Compound & Space group & Functional & Remark & Formation energy [eV per atom] \\
\hline
Co$_3$Cu$_2$Ni$_2$Ru & P$\bar{1}$, triclinic & SevenNet-l3i5 (machine-learned potential) & - & 0.1 \\
HfTe5 & Cm & r2SCAN-L & doubtful: it includes the strain energy of another functional's geometry & -0.4 \\
NiPt$_3$V$_6$ & Amm2, orthorhombic & r²SCAN & - & -0.4 \\
Cu$_2$GeS$_2$Te & Imm2, orthorhombic & r²SCAN & - & -0.3 \\